Relaxed structures from a DFT study of Nb on Mg's site in MgZnSe2 (P-4m2)

They can include metastable forms and reference structures, such as a clean host or a free molecule. Learned potentials proposed many of the starting structures, and made any amorphous part.

A periodic cell (Mg23NbSe48Zn24, charge +2, atomic moments summing to 0.8 μB), relaxed in r2SCAN+rVV10:
96
Lattice="0 8.1612 11.6317 8.1612 -12.2419 0 8.1612 12.2419 0" pbc="T T T"
Mg 8.157 -4.09 0.006
Mg 4.111 0.005 0.033
Mg 8.16 0.006 -0.001
Mg 12.21 0.006 0.028
Nb 16.313 0.002 0.004
Mg 4.104 4.102 0
Mg 8.161 4.101 0.005
Se 8.161 -10.29 1.536
Se 8.161 -6.152 1.527
Se 4.098 -2.044 1.508
Se 8.162 -2.041 1.515
Se 12.226 -2.042 1.504
Se 4.097 2.05 1.512
Se 8.159 2.054 1.518
Se 12.227 2.051 1.51
Se 4.082 6.126 1.528
Se 12.24 6.125 1.529
Se 8.16 6.16 1.528
Se 8.162 10.289 1.527
Zn 6.117 -6.117 2.893
Zn 10.206 -6.118 2.894
Zn 6.146 -2.034 2.913
Zn 10.18 -2.034 2.91
Zn 6.143 2.048 2.92
Zn 10.178 2.049 2.913
Zn 6.117 6.122 2.901
Zn 10.204 6.123 2.899
Zn 2.162 2.027 2.967
Zn 14.16 2.028 2.969
Zn 6 10.209 2.957
Zn 10.324 10.213 2.962
Se 6.116 -4.082 4.276
Se 10.208 -4.082 4.274
Se 2.039 -0.004 4.311
Se 6.113 0.001 4.286
Se 10.209 0.003 4.281
Se 14.279 -0.006 4.307
Se 2.034 4.074 4.273
Se 6.115 4.093 4.284
Se 10.2 4.092 4.281
Se 14.284 4.076 4.274
Se 6.128 8.174 4.28
Se 10.191 8.176 4.278
Mg 8.162 -4.071 5.779
Mg 4.103 0.008 5.839
Mg 8.162 0.031 5.792
Mg 12.216 0.004 5.837
Mg 4.081 4.081 5.814
Mg 8.158 4.088 5.813
Mg 12.233 4.079 5.81
Mg 4.072 8.167 5.808
Mg 8.159 8.171 5.827
Mg 12.247 8.169 5.802
Mg 8.157 12.241 5.848
Mg 8.159 16.296 5.798
Se 8.161 -6.118 7.314
Se 8.17 -2.034 7.324
Se 4.078 2.05 7.349
Se 8.16 2.042 7.34
Se 12.242 2.048 7.345
Se 4.072 6.132 7.35
Se 8.159 6.127 7.342
Se 12.243 6.134 7.343
Se 8.161 14.291 7.345
Se 4.077 10.192 7.362
Se 8.163 10.202 7.354
Se 12.248 10.192 7.358
Zn 14.288 5.999 8.645
Zn 6.139 -1.913 8.657
Zn 10.195 -1.912 8.675
Zn 6.126 2.067 8.712
Zn 10.196 2.069 8.708
Zn 2.029 6.006 8.66
Zn 6.127 6.117 8.729
Zn 10.191 6.119 8.729
Zn 6.129 10.207 8.741
Zn 10.197 10.21 8.739
Zn 6.118 14.263 8.713
Zn 10.201 14.265 8.715
Se 6.114 0.019 10.118
Se 10.212 0.026 10.122
Se 2.046 4.07 10.117
Se 6.125 4.085 10.106
Se 10.19 4.086 10.104
Se 14.267 4.071 10.112
Se 1.941 8.162 10.108
Se 6.1 8.16 10.105
Se 10.221 8.163 10.104
Se 14.375 8.163 10.093
Se 6.128 12.246 10.106
Se 10.195 12.247 10.107
Mg 8.161 0.027 11.596
Mg 4.099 4.066 11.627
Mg 12.214 4.066 11.625
Mg 12.221 12.264 11.628
Mg 8.155 16.297 11.587

A periodic cell (Mg11NbSe24Zn12, charge +3), relaxed in HSE06:
48
Lattice="-4.0806 -8.1612 -5.8158 4.0806 -8.1612 5.8158 -8.1612 4.0806 5.8158" pbc="T T T"
Zn -6.307 -6.15 -2.8
Se -2.081 -12.205 -1.512
Se -6.094 -8.181 -1.518
Se -2.047 -8.172 -1.489
Se -6.157 -4.093 -1.538
Se -2.092 -4.131 -1.527
Mg -4.131 -12.187 0.003
Mg -4.079 -8.174 0.048
Mg -4.133 -4.133 0.006
Nb -0.008 -0.004 0.003
Mg -8.115 -4.086 0.074
Se 0.008 -1.946 1.444
Se -0.018 -14.394 1.461
Se -0.009 -10.215 1.543
Se -8.12 -6.15 1.502
Se -4.071 -6.135 1.529
Se 0.013 -6.11 1.531
Se -4.11 -2.06 1.471
Se -8.139 -2.008 1.484
Se -4.082 -10.21 1.57
Zn -6.13 -9.987 2.826
Zn -2.042 -10.187 2.94
Zn -6.085 -6.095 2.913
Zn -2.045 -6.117 2.893
Zn -6.12 -2.07 2.895
Zn -10.012 -6.087 2.984
Zn -10.018 -2.092 2.986
Zn -2.228 -2.032 2.971
Se 2.165 -8.164 4.344
Se -6.105 -8.116 4.332
Se -1.973 -8.143 4.28
Se -6.134 -4.075 4.286
Se -2.024 -4.068 4.251
Se -6.108 -0.038 4.303
Se -6.247 -12.24 4.367
Mg -4.077 -4.071 5.748
Mg -8.175 -0.071 5.734
Mg -8.17 -8.101 5.757
Mg -4.022 -8.137 5.777
Mg -8.132 -4.085 5.831
Mg -4.065 -0.02 5.807
Mg -0.034 -8.144 5.882
Se -4.078 -6.09 7.303
Se -0.043 -6.072 7.333
Se -4.06 -2.066 7.323
Zn -6.101 -6.324 8.593
Zn -2.084 -6.304 8.64
Zn -6.091 -1.847 8.602

A periodic cell (Mg11NbSe24Zn12, charge +2, net moment 1 μB), relaxed in HSE06 with forces of up to 0.18 eV/Å left:
48
Lattice="-4.0806 -8.1612 -5.8158 4.0806 -8.1612 5.8158 -8.1612 4.0806 5.8158" pbc="T T T"
Zn -6.23 -6.147 -2.86
Se -2.053 -12.217 -1.519
Se -6.106 -8.176 -1.526
Se -2.032 -8.167 -1.502
Se -6.154 -4.096 -1.546
Se -2.072 -4.114 -1.529
Mg -4.104 -12.208 -0.008
Mg -4.077 -8.168 0.019
Mg -8.147 -4.085 0.03
Mg -4.121 -4.115 -0.006
Se -0.003 -14.378 1.505
Se -4.078 -10.207 1.541
Se 0.009 -10.222 1.528
Se -8.134 -6.134 1.499
Se -4.07 -6.13 1.518
Se 0.023 -6.102 1.523
Se -4.095 -2.051 1.477
Se -8.147 -2.024 1.483
Se 0.009 -1.957 1.495
Zn -2.035 -10.2 2.912
Zn -6.123 -10.076 2.855
Zn -10.079 -6.095 2.947
Zn -6.094 -6.101 2.904
Zn -2.036 -6.115 2.888
Zn -10.086 -2.075 2.944
Zn -6.119 -2.058 2.89
Zn -2.15 -2.035 2.931
Se -6.221 -12.24 4.289
Se -1.975 -8.154 4.269
Se 2.159 -8.165 4.282
Se -6.1 -8.135 4.307
Se -6.123 -4.073 4.281
Se -2.025 -4.07 4.258
Se -6.116 -0.018 4.287
Mg -4.025 -8.153 5.773
Mg 0.003 -8.155 5.838
Mg -8.15 -8.136 5.771
Mg -8.131 -4.081 5.824
Mg -4.073 -4.071 5.766
Mg -8.166 -0.034 5.757
Mg -4.074 -0.006 5.799
Nb -8.153 4.075 5.809
Se -4.072 -6.111 7.297
Se -0.021 -6.098 7.316
Se -4.061 -2.047 7.314
Zn -6.092 -6.245 8.642
Zn -2.065 -6.228 8.662
Zn -6.086 -1.924 8.65

A periodic cell (Mg11NbSe24Zn12, charge +1, net moment 2 μB), relaxed in HSE06:
48
Lattice="-4.0806 -8.1612 -5.8158 4.0806 -8.1612 5.8158 -8.1612 4.0806 5.8158" pbc="T T T"
Nb -4.077 -8.164 -5.811
Zn -6.17 -6.129 -2.871
Se -2.05 -12.233 -1.522
Se -6.116 -8.167 -1.521
Se -2.039 -8.163 -1.518
Se -6.13 -4.082 -1.529
Se -2.056 -4.092 -1.523
Mg -4.081 -8.165 0.008
Mg -8.142 -4.082 0.021
Mg -4.098 -4.096 0.001
Se -0.008 -14.281 1.523
Se -4.081 -10.205 1.528
Se -0.001 -10.202 1.529
Se -8.153 -6.127 1.514
Se -4.076 -6.126 1.519
Se 0.008 -6.12 1.527
Se -8.159 -2.033 1.511
Se -4.087 -2.046 1.505
Se -0.003 -2.043 1.523
Zn -2.043 -10.198 2.91
Zn -6.125 -10.143 2.878
Zn -10.148 -6.111 2.928
Zn -6.109 -6.116 2.905
Zn -2.042 -6.118 2.901
Zn -10.155 -2.051 2.927
Zn -6.119 -2.05 2.9
Zn -2.098 -2.039 2.93
Se -6.13 -12.24 4.283
Se -6.114 -8.152 4.298
Se -2.023 -8.157 4.282
Se 2.054 -8.164 4.285
Se -6.122 -4.08 4.287
Se -2.036 -4.078 4.281
Se -6.119 -0.008 4.288
Mg -4.061 -8.161 5.799
Mg -0.02 -8.159 5.832
Mg -8.16 -8.129 5.789
Mg -8.15 -4.08 5.817
Mg -4.079 -4.079 5.795
Mg -0.013 -4.069 5.814
Mg -8.164 -0.032 5.785
Mg -4.08 -0.002 5.809
Se -4.081 -6.119 7.321
Se -0.007 -6.112 7.334
Se -4.076 -2.044 7.327
Zn -6.111 -6.176 8.687
Zn -2.054 -6.172 8.691
Zn -6.106 -1.991 8.69

A periodic cell (Mg11NbSe24Zn12, net moment 3 μB), relaxed in HSE06:
48
Lattice="-4.0806 -8.1612 -5.8158 4.0806 -8.1612 5.8158 -8.1612 4.0806 5.8158" pbc="T T T"
Zn -6.124 -6.114 -2.859
Zn -1.996 -10.206 -2.825
Zn -1.986 -6.106 -2.821
Se -2.017 -12.287 -1.505
Se -6.129 -8.157 -1.493
Se -2.019 -8.157 -1.474
Se -6.164 -4.071 -1.484
Se -2.04 -4.034 -1.492
Mg -4.065 -12.252 -0.001
Mg -4.079 -8.158 0.012
Mg -8.25 -4.075 0.005
Mg -4.099 -4.072 0.008
Mg 0.004 -3.996 0.01
Se -4.067 -10.209 1.511
Se -0.022 -10.247 1.484
Se -8.178 -6.112 1.528
Se -4.084 -6.115 1.526
Se -0.017 -6.077 1.484
Se -8.173 -2.036 1.523
Se -4.065 -2.026 1.526
Se 0.049 -14.3 1.637
Se 0.04 -2.009 1.625
Zn -6.13 -10.189 2.855
Zn -2.032 -10.218 2.908
Zn -6.129 -6.12 2.904
Zn -2.034 -6.119 2.9
Zn -6.123 -2.032 2.896
Zn -2.049 -2.039 2.95
Se 2.019 -8.176 4.14
Se -6.165 -12.25 4.216
Se -6.125 -8.177 4.277
Se -2.013 -8.168 4.276
Se -6.126 -4.074 4.283
Se -2.03 -4.093 4.303
Se -6.139 0.02 4.275
Mg -8.143 -8.242 5.826
Mg -4.067 -8.19 5.773
Mg 0.043 -8.173 5.78
Nb 4.012 -8.153 5.807
Mg -8.14 -4.08 5.841
Mg -4.084 -4.085 5.795
Mg -4.107 0.027 5.804
Se -4.078 -6.147 7.278
Se 0.041 -6.145 7.317
Se -4.085 -2.029 7.289
Zn -6.122 -6.171 8.634
Zn -2.036 -6.141 8.651
Zn -6.124 -2.007 8.651

A periodic cell (Mg11NbSe24Zn12, charge -1, net moment 4 μB), relaxed in HSE06:
48
Lattice="-4.0806 -8.1612 -5.8158 4.0806 -8.1612 5.8158 -8.1612 4.0806 5.8158" pbc="T T T"
Zn -6.096 -6.112 -2.896
Zn -2.007 -10.202 -2.845
Zn -2.02 -6.108 -2.847
Se -2.018 -12.3 -1.535
Se -2.019 -8.156 -1.472
Se -6.109 -8.146 -1.491
Se -6.164 -4.069 -1.467
Se -2.063 -4.028 -1.515
Mg -4.048 -12.251 0.011
Mg -4.073 -8.168 0.029
Mg 0.015 -8.169 0.039
Mg -8.165 -8.121 -0.019
Mg -8.272 -4.071 -0.011
Mg -4.104 -4.074 0.026
Mg -0.015 -3.938 -0.015
Se -0.057 -10.302 1.424
Se -0.055 -6.036 1.425
Se -4.039 -10.211 1.544
Se -8.156 -6.104 1.535
Se -8.168 -2.045 1.538
Se 0.04 -14.334 1.608
Se -4.054 -6.126 1.551
Se -4.081 -2.054 1.565
Se 0.053 -1.984 1.603
Zn -6.096 -10.262 2.922
Zn -6.112 -6.13 2.915
Zn -6.126 -2.039 2.92
Zn -2.008 -2.01 2.905
Zn -1.996 -10.19 2.956
Zn -2.002 -6.149 2.955
Se 1.838 -8.171 3.86
Se -6.084 -8.189 4.287
Se -6.118 -4.089 4.315
Se -2.009 -4.082 4.306
Se -6.132 0.029 4.288
Se -6.29 -12.231 4.361
Se -1.898 -8.171 4.364
Mg -8.138 -8.314 5.792
Mg -4.003 -8.207 5.771
Nb 3.555 -8.159 5.777
Mg -4.054 -4.091 5.803
Mg 0.312 -8.158 5.896
Se -4.032 -6.162 7.273
Se -4.024 -2.017 7.275
Se 0.008 -6.095 7.375
Zn -6.124 -6.226 8.537
Zn -6.12 -1.958 8.54
Zn -2.037 -6.048 8.747

A periodic cell (Mg11NbSe24Zn12, charge -3, net moment 4 μB), relaxed in HSE06:
48
Lattice="-4.0806 -8.1612 -5.8158 4.0806 -8.1612 5.8158 -8.1612 4.0806 5.8158" pbc="T T T"
Zn -2.055 -10.238 -2.897
Zn -6.351 -6.046 -2.645
Se -1.981 -4.158 -1.608
Se -2.047 -12.273 -1.535
Se -1.995 -8.199 -1.507
Se -6.123 -8.191 -1.423
Se -6.216 -3.96 -1.355
Mg -3.997 -4.045 -0.115
Mg -4.02 -8.224 0.049
Mg -0.033 -3.966 -0.023
Mg -4.01 -12.188 0.081
Mg -8.153 -8.143 0.091
Mg -8.4 -4.014 0.068
Se 0.061 -10.295 1.44
Se -4.006 -6.066 1.443
Se -0.009 -6.086 1.463
Se -3.986 -2.05 1.511
Se -8.049 -1.952 1.514
Se 0.051 -1.904 1.48
Se -4.091 -10.193 1.573
Se -8.129 -6.075 1.555
Se -0.278 -14.063 1.863
Zn -10.28 -2.489 2.456
Zn -2.014 -10.248 2.79
Zn 2.052 -10.238 2.928
Zn 2.006 -6.184 2.916
Zn -2.006 -6.122 2.901
Zn -6.027 -5.994 2.861
Zn -6.028 -2.005 2.904
Zn -1.93 -2.025 2.901
Zn -7.18 -10.214 3.836
Se -5.961 -12.464 4.056
Se -6.003 -7.944 4.237
Se -1.903 -8.18 4.251
Se 2.236 -8.197 4.3
Se -1.976 -4.085 4.316
Se -6.053 -4.009 4.306
Se -6.082 -0.035 4.343
Mg -8.06 -8.448 5.717
Mg -4.002 -8.152 5.706
Mg 0.187 -8.201 5.748
Mg -8.114 -4.114 5.826
Nb -7.766 -11.803 5.893
Mg -4.013 -4.076 5.851
Se -4.076 -6.165 7.276
Se 0.033 -6.193 7.273
Se -4.13 -2.042 7.331
Zn -2.029 -6.293 8.612

A periodic cell (Mg11NbSe24Zn12, charge -2, net moment 3 μB), relaxed in HSE06:
48
Lattice="-4.0806 -8.1612 -5.8158 4.0806 -8.1612 5.8158 -8.1612 4.0806 5.8158" pbc="T T T"
Zn -2.172 -10.098 -2.961
Zn -6.174 -6.129 -2.837
Zn -1.945 -6.126 -2.723
Se -2.151 -12.088 -1.619
Se -6.176 -8.187 -1.495
Se -6.198 -4.051 -1.491
Se -2.022 -8.173 -1.443
Se -2.015 -4.064 -1.449
Nb -0.122 -15.876 -0.079
Mg -4.108 -8.169 -0.005
Mg -8.287 -4.059 -0.016
Mg -4.111 -4.068 -0.021
Mg -0.006 -8.141 0.122
Mg -0.009 -4.044 0.116
Se -0.022 -10.379 1.354
Se -0.059 -1.841 1.416
Se -4.069 -10.224 1.487
Se -8.218 -6.082 1.509
Se -4.129 -6.111 1.493
Se -8.189 -2.027 1.521
Se -4.118 -2.043 1.531
Se 0.062 -6.096 1.556
Se 0.057 -14.14 1.848
Zn -1.984 -10.238 2.815
Zn -1.988 -6.134 2.786
Zn -6.132 -10.21 2.864
Zn -6.159 -6.093 2.895
Zn -2.014 -2.053 2.871
Zn -6.146 -2.036 2.924
Se 1.956 -8.388 4.147
Se -6.179 -12.278 4.207
Se -2.034 -8.194 4.222
Se -6.105 -8.14 4.239
Se -6.172 -4.075 4.308
Se -2.083 -4.111 4.254
Se -6.168 0.013 4.294
Mg -8.244 -8.488 5.654
Mg -4.07 -8.19 5.738
Mg 0.038 -8.222 5.726
Mg -4.104 -4.102 5.797
Mg -0.012 -4.088 5.751
Mg -4.139 0.023 5.831
Se -4.052 -2.044 7.246
Se -4.082 -6.176 7.268
Se 0.031 -6.163 7.268
Zn -6.194 -6.269 8.603
Zn -2.036 -6.145 8.657
Zn -5.028 -2.05 9.564

A periodic cell (Mg11NbSe24Zn12, charge +3), relaxed in DD-RSH-CAM:
48
Lattice="-4.0806 -8.1612 -5.8158 4.0806 -8.1612 5.8158 -8.1612 4.0806 5.8158" pbc="T T T"
Zn -6.302 -6.15 -2.8
Se -2.082 -12.211 -1.496
Se -6.092 -8.181 -1.501
Se -2.046 -8.172 -1.472
Se -6.156 -4.091 -1.524
Se -2.093 -4.125 -1.512
Mg -4.131 -12.187 0.003
Mg -4.078 -8.174 0.048
Mg -4.133 -4.133 0.006
Nb -0.006 -0.004 0.002
Mg -8.107 -4.085 0.078
Se -0.017 -14.392 1.444
Se 0.008 -1.948 1.427
Se -0.01 -10.214 1.529
Se -8.126 -6.152 1.488
Se -4.074 -6.136 1.514
Se 0.011 -6.111 1.516
Se -4.106 -2.06 1.456
Se -8.143 -2.006 1.47
Se -4.081 -10.21 1.554
Zn -6.131 -9.992 2.826
Zn -2.043 -10.187 2.939
Zn -6.088 -6.096 2.913
Zn -2.047 -6.116 2.893
Zn -6.12 -2.069 2.894
Zn -10.016 -6.089 2.987
Zn -10.022 -2.09 2.988
Zn -2.225 -2.033 2.972
Se -6.106 -8.12 4.347
Se -1.974 -8.142 4.294
Se -6.135 -4.074 4.3
Se -2.025 -4.069 4.267
Se -6.106 -0.033 4.316
Se -6.243 -12.239 4.382
Se 2.163 -8.164 4.361
Mg -4.078 -4.072 5.748
Mg -8.175 -0.078 5.73
Mg -8.171 -8.094 5.753
Mg -4.022 -8.136 5.776
Mg -8.133 -4.085 5.832
Mg -4.063 -0.022 5.807
Mg -0.041 -8.144 5.884
Se -4.077 -6.091 7.287
Se -0.036 -6.072 7.318
Se -4.061 -2.067 7.306
Zn -6.1 -6.318 8.595
Zn -2.081 -6.298 8.639
Zn -6.092 -1.852 8.603

A periodic cell (Mg11NbSe24Zn12, charge +2, net moment 1 μB), relaxed in DD-RSH-CAM with forces of up to 0.14 eV/Å left:
48
Lattice="-4.0806 -8.1612 -5.8158 4.0806 -8.1612 5.8158 -8.1612 4.0806 5.8158" pbc="T T T"
Zn -6.229 -6.147 -2.859
Se -2.053 -12.221 -1.501
Se -6.105 -8.176 -1.51
Se -2.032 -8.167 -1.486
Se -6.152 -4.094 -1.531
Se -2.072 -4.11 -1.512
Mg -4.105 -12.208 -0.008
Mg -4.076 -8.169 0.019
Mg -8.142 -4.085 0.03
Mg -4.121 -4.115 -0.006
Se -0.003 -14.372 1.493
Se -4.076 -10.207 1.525
Se 0.007 -10.22 1.513
Se -8.137 -6.134 1.484
Se -4.071 -6.131 1.502
Se 0.021 -6.104 1.508
Se -4.093 -2.051 1.462
Se -8.149 -2.024 1.467
Se 0.009 -1.963 1.484
Zn -2.035 -10.199 2.912
Zn -6.122 -10.076 2.852
Zn -6.095 -6.102 2.903
Zn -2.037 -6.115 2.888
Zn -10.086 -2.074 2.947
Zn -6.119 -2.057 2.889
Zn -2.15 -2.036 2.934
Zn -10.079 -6.097 2.951
Se -6.215 -12.24 4.3
Se -1.976 -8.153 4.283
Se 2.153 -8.165 4.293
Se -6.101 -8.137 4.322
Se -6.123 -4.073 4.296
Se -2.025 -4.072 4.274
Se -6.116 -0.016 4.302
Mg -4.025 -8.152 5.772
Mg -0.002 -8.155 5.838
Mg -8.151 -8.132 5.77
Mg -8.132 -4.081 5.824
Mg -4.073 -4.072 5.767
Mg -8.167 -0.039 5.757
Mg -4.073 -0.007 5.798
Nb -8.154 4.075 5.809
Se -4.071 -6.111 7.281
Se -0.017 -6.098 7.299
Se -4.061 -2.048 7.297
Zn -6.093 -6.244 8.641
Zn -6.088 -1.924 8.649
Zn -2.062 -6.227 8.658

A periodic cell (Mg11NbSe24Zn12, charge +1, net moment 2 μB), relaxed in DD-RSH-CAM:
48
Lattice="-4.0806 -8.1612 -5.8158 4.0806 -8.1612 5.8158 -8.1612 4.0806 5.8158" pbc="T T T"
Nb -4.077 -8.164 -5.811
Zn -6.17 -6.129 -2.871
Se -2.049 -12.233 -1.51
Se -6.116 -8.167 -1.508
Se -2.039 -8.163 -1.505
Se -6.13 -4.082 -1.516
Se -2.056 -4.092 -1.511
Mg -4.08 -8.165 0.008
Mg -8.142 -4.082 0.021
Mg -4.097 -4.096 0.001
Se -0.008 -14.281 1.51
Se -4.081 -10.205 1.516
Se 0 -10.202 1.516
Se -8.153 -6.128 1.502
Se -4.076 -6.126 1.507
Se 0.008 -6.12 1.514
Se -8.159 -2.033 1.499
Se -4.088 -2.046 1.493
Se -0.003 -2.043 1.51
Zn -2.043 -10.198 2.91
Zn -6.125 -10.142 2.878
Zn -10.148 -6.111 2.928
Zn -6.11 -6.115 2.905
Zn -2.042 -6.118 2.901
Zn -10.155 -2.051 2.927
Zn -6.12 -2.05 2.901
Zn -2.098 -2.038 2.93
Se -6.13 -12.24 4.295
Se -6.114 -8.152 4.31
Se -2.023 -8.157 4.295
Se 2.055 -8.164 4.297
Se -6.122 -4.08 4.3
Se -2.036 -4.078 4.294
Se -6.119 -0.008 4.301
Mg -4.062 -8.161 5.799
Mg -0.019 -8.159 5.833
Mg -8.159 -8.129 5.789
Mg -8.15 -4.08 5.816
Mg -4.079 -4.079 5.795
Mg -0.012 -4.069 5.814
Mg -8.164 -0.032 5.785
Mg -4.081 -0.002 5.809
Se -4.081 -6.119 7.309
Se -0.007 -6.112 7.322
Se -4.076 -2.044 7.314
Zn -6.111 -6.176 8.687
Zn -2.055 -6.172 8.692
Zn -6.106 -1.992 8.69

A periodic cell (Mg11NbSe24Zn12, net moment 3 μB), relaxed in DD-RSH-CAM:
48
Lattice="-4.0806 -8.1612 -5.8158 4.0806 -8.1612 5.8158 -8.1612 4.0806 5.8158" pbc="T T T"
Zn -6.119 -6.111 -2.859
Zn -1.99 -10.202 -2.82
Zn -1.974 -6.107 -2.814
Se -2.017 -12.285 -1.487
Se -6.127 -8.158 -1.476
Se -6.16 -4.069 -1.471
Se -2.041 -4.037 -1.471
Se -2.017 -8.156 -1.447
Mg -4.065 -12.254 -0.001
Mg -4.079 -8.157 0.015
Mg -8.243 -4.077 0.006
Mg -4.1 -4.072 0.01
Mg 0.007 -4 0.013
Se -4.071 -10.212 1.493
Se -0.022 -10.244 1.471
Se -8.174 -6.114 1.513
Se -4.086 -6.114 1.511
Se -0.018 -6.08 1.469
Se -8.165 -2.035 1.507
Se -4.062 -2.026 1.509
Se 0.061 -14.28 1.632
Se 0.05 -2.021 1.615
Zn -6.128 -10.197 2.858
Zn -2.037 -10.22 2.904
Zn -6.129 -6.119 2.905
Zn -2.036 -6.119 2.896
Zn -6.119 -2.031 2.897
Zn -2.042 -2.04 2.948
Se 1.971 -8.181 4.13
Se -6.154 -12.252 4.24
Se -6.124 -8.179 4.288
Se -2.024 -8.169 4.284
Se -6.124 -4.074 4.298
Se -2.029 -4.094 4.317
Se -6.137 0.018 4.291
Mg -8.139 -8.234 5.828
Mg -4.072 -8.191 5.773
Mg 0.021 -8.173 5.778
Nb 3.981 -8.145 5.796
Mg -8.134 -4.08 5.843
Mg -4.084 -4.084 5.792
Mg -4.106 0.028 5.803
Se -4.071 -6.146 7.259
Se 0.042 -6.143 7.304
Se -4.081 -2.03 7.27
Zn -6.12 -6.185 8.63
Zn -6.127 -2.001 8.644
Zn -2.033 -6.137 8.659

A periodic cell (Mg11NbSe24Zn12, charge -1, net moment 4 μB), relaxed in DD-RSH-CAM with forces of up to 0.14 eV/Å left:
48
Lattice="-4.0806 -8.1612 -5.8158 4.0806 -8.1612 5.8158 -8.1612 4.0806 5.8158" pbc="T T T"
Zn -6.098 -6.115 -2.906
Zn -2.003 -10.197 -2.849
Zn -2.013 -6.117 -2.847
Se -2.019 -12.291 -1.521
Se -6.106 -8.144 -1.474
Se -6.168 -4.077 -1.455
Se -2.065 -4.037 -1.5
Se -2.017 -8.16 -1.448
Mg -4.051 -12.248 0.011
Mg -4.074 -8.167 0.034
Mg 0.02 -8.169 0.041
Mg -8.162 -8.119 -0.02
Mg -8.275 -4.073 -0.012
Mg -4.106 -4.078 0.025
Mg -0.014 -3.945 -0.011
Se -0.058 -10.297 1.412
Se -0.053 -6.042 1.413
Se -4.046 -10.211 1.532
Se -8.148 -6.104 1.521
Se -4.049 -6.125 1.54
Se -4.086 -2.061 1.549
Se -8.164 -2.044 1.519
Se 0.046 -14.317 1.598
Se 0.057 -1.996 1.59
Zn -6.103 -10.266 2.926
Zn -6.106 -6.13 2.917
Zn -6.129 -2.038 2.922
Zn -2.009 -2.005 2.899
Zn -1.999 -10.195 2.957
Zn -1.996 -6.149 2.958
Se 1.813 -8.171 3.859
Se -6.08 -8.189 4.301
Se -6.118 -4.088 4.33
Se -2.009 -4.075 4.317
Se -6.131 0.027 4.305
Se -6.291 -12.233 4.378
Se -1.889 -8.174 4.378
Mg -8.136 -8.305 5.793
Mg -3.998 -8.207 5.767
Nb 3.559 -8.153 5.779
Mg -4.055 -4.089 5.801
Mg 0.316 -8.157 5.906
Se -4.034 -6.162 7.252
Se -4.023 -2.015 7.255
Se -0.002 -6.088 7.362
Zn -6.127 -6.234 8.535
Zn -6.121 -1.949 8.537
Zn -2.046 -6.049 8.75

A periodic cell (Mg11NbSe24Zn12, charge -2, net moment 3 μB), relaxed in DD-RSH-CAM with forces of up to 0.13 eV/Å left:
48
Lattice="-4.0806 -8.1612 -5.8158 4.0806 -8.1612 5.8158 -8.1612 4.0806 5.8158" pbc="T T T"
Zn -2.168 -10.094 -2.961
Zn -6.178 -6.123 -2.833
Zn -1.937 -6.122 -2.716
Se -2.162 -12.082 -1.603
Se -6.175 -8.186 -1.482
Se -6.193 -4.046 -1.476
Se -2.02 -8.172 -1.423
Se -2.014 -4.059 -1.43
Nb -0.119 -15.882 -0.076
Mg -4.109 -8.171 -0.003
Mg -8.278 -4.06 -0.016
Mg -4.11 -4.068 -0.019
Mg -0.001 -8.14 0.125
Mg -0.005 -4.05 0.117
Se -0.022 -10.381 1.334
Se -0.059 -1.856 1.412
Se -4.075 -10.223 1.479
Se -8.214 -6.083 1.495
Se -4.125 -6.112 1.48
Se 0.076 -6.097 1.55
Se -8.188 -2.027 1.505
Se -4.119 -2.042 1.516
Se 0.062 -14.125 1.855
Zn -1.983 -10.238 2.812
Zn -1.983 -6.135 2.788
Zn -6.14 -10.209 2.869
Zn -6.157 -6.091 2.896
Zn -2.017 -2.055 2.875
Zn -6.147 -2.037 2.923
Se -6.159 -12.285 4.215
Se 1.94 -8.385 4.15
Se -2.037 -8.195 4.234
Se -6.101 -8.135 4.253
Se -6.173 -4.074 4.321
Se -2.085 -4.114 4.268
Se -6.168 0.012 4.307
Mg -8.245 -8.494 5.649
Mg -4.069 -8.189 5.737
Mg 0.029 -8.223 5.723
Mg -4.107 -4.104 5.794
Mg -0.019 -4.086 5.755
Mg -4.14 0.024 5.828
Se -4.053 -2.045 7.221
Se -4.08 -6.176 7.253
Se 0.03 -6.164 7.251
Zn -6.195 -6.27 8.598
Zn -2.035 -6.15 8.655
Zn -5.059 -2.048 9.535

A periodic cell (Mg11NbSe24Zn12, charge -3, net moment 4 μB), relaxed in DD-RSH-CAM with forces of up to 0.14 eV/Å left:
48
Lattice="-4.0806 -8.1612 -5.8158 4.0806 -8.1612 5.8158 -8.1612 4.0806 5.8158" pbc="T T T"
Zn -2.062 -10.229 -2.899
Zn -6.357 -6.043 -2.642
Se -1.97 -4.169 -1.604
Se -2.046 -12.267 -1.524
Se -1.995 -8.192 -1.491
Se -6.121 -8.194 -1.415
Se -6.215 -3.957 -1.33
Mg -3.987 -4.046 -0.12
Mg -4.02 -8.226 0.049
Mg -0.035 -3.968 -0.021
Mg -4.01 -12.185 0.082
Mg -8.151 -8.141 0.088
Mg -8.401 -4.011 0.073
Se 0.063 -10.295 1.417
Se -4.002 -6.066 1.426
Se -0.002 -6.086 1.448
Se -8.134 -6.076 1.543
Se -3.982 -2.053 1.498
Se -8.046 -1.945 1.505
Se 0.05 -1.907 1.458
Se -4.105 -10.19 1.566
Se -0.288 -14.074 1.852
Zn -10.28 -2.476 2.467
Zn -2.014 -10.253 2.789
Zn 2.047 -10.241 2.929
Zn 2.011 -6.186 2.922
Zn -2.002 -6.12 2.901
Zn -6.026 -5.993 2.856
Zn -6.025 -2.002 2.906
Zn -1.924 -2.026 2.896
Zn -7.164 -10.212 3.816
Se -5.969 -12.469 4.081
Se -1.906 -8.184 4.264
Se 2.241 -8.204 4.314
Se -5.999 -7.939 4.253
Se -1.981 -4.081 4.333
Se -6.055 -4.01 4.32
Se -6.086 -0.031 4.36
Mg -8.063 -8.453 5.72
Mg 0.191 -8.207 5.741
Mg -4.001 -8.149 5.709
Mg -8.115 -4.112 5.825
Nb -7.773 -11.807 5.903
Mg -4.017 -4.079 5.854
Se -4.082 -6.166 7.27
Se 0.035 -6.199 7.251
Se -4.133 -2.04 7.307
Zn -2.028 -6.29 8.612
